Q: What does r2SCAN meta-GGA give for B₁₃C₃N₁₂ (space group P3̄m1)?
A: The formation enthalpy is -1.1 eV/atom.

Task: estimate the r2SCAN meta-GGA result for Na₃O₁₉Ta₇ (space group P6₃/m) (spin polarisation off).
Answer: formation enthalpy -2.9 eV/atom